crystal & case & functional & remark & result \\
\hline
Si$_{0.5}$Ge$_{0.5}$(001)-(2×1) at the Si in-plane lattice parameter (ε = −2.0%), otherwise clean & reaction BCl2* → BCl* + Cl* (decomposition of an adsorbed fragment; the group's Cl moves to a surface Si atom that is two bonds from its site, and its B atom bonds to a surface Ge atom that is two bonds from its site) at the two atoms of one dimer (Si-BCl2 and Si-Cl), 2.36 nm² cell & r2SCAN+rVV10 & one random arrangement of the alloy & zero-point correction to the activation barrier (from the start of the path) -0.02 eV \\
otherwise hydrogen-terminated Si(110) surface & reaction SiCl3* + H* → SiCl2* + HCl(g) (elimination from an adsorbed fragment; the group's Cl leaves with the other site's H, and its Si atom bonds to that site) at two bonded surface atoms (Si-SiCl3 and Si-H), 1.25 nm² cell & r2SCAN+rVV10 & - & zero-point correction to the activation barrier -0.12 eV; zero-point correction to the reaction energy (to the separated products) -0.07 eV \\
amorphous SiO$_{2}$ with an OH coverage of 4.1 nm⁻² & etch step (*O)2SiF(OH) + HF(g) + HF(g) → (*O)2SiF2 + HF(g) + H2O(g) (HF replacing OH, with a second HF as the proton's relay), at a site where one Si atom starts bonded to F at 1.59, O at 1.59, O at 1.61, O at 1.63 Å, 1.45 nm² cell & r2SCAN+rVV10 & one patch of a glass that a learned potential made; one site of one small amorphous model; the reference surface relaxed to a lower form; the surface is metastable, as it has a lower form & zero-point correction to the activation barrier (from the adsorbed state) -0.09 eV; zero-point correction to the transition-state energy (relative to the separated reactants) 0.08 eV; zero-point correction to the co-adsorption energy of both molecules before reaction 0.17 eV; zero-point correction to the reaction energy (from the separated reactants to the separated products) 0.01 eV \\
β-Si$_{3}$N$_{4}$(0001) surface with 6.0 NH$_{2}$/nm² and 6.0 NH/nm² & reaction N-Hf(NEtMe)3* + NH3 → N-Hf(NH2)(NEtMe)2* + HNEtMe (co-reactant's ligand exchange; following N-H* + Hf(NEtMe)4 → N-Hf(NEtMe)3* + HNEtMe; the grafted Hf is bonded to one NH and one NH2 of the surface), 1.50 nm² cell & r2SCAN+rVV10 & - & zero-point correction to the activation barrier (from the adsorbed state) -0.16 eV; zero-point correction to the transition-state energy (relative to the separated reactants) -0.06 eV; zero-point correction to the adsorption energy before reaction 0.10 eV; zero-point correction to the reaction energy (from the separated reactants to the separated products) 0.05 eV \\
otherwise clean Ge(001)-2×1 & reaction GeH2* → Ge* + H2(g) (elimination from an adsorbed fragment; the group's H leaves with one of its own H atoms) bridging neighbouring atoms of two dimers in one row (Ge and Ge), 2.56 nm² cell & r2SCAN+rVV10 & other bonds change too; the surface rearranged as it relaxed & zero-point correction to the activation barrier -0.10 eV; zero-point correction to the reaction energy (to the separated products) -0.12 eV \\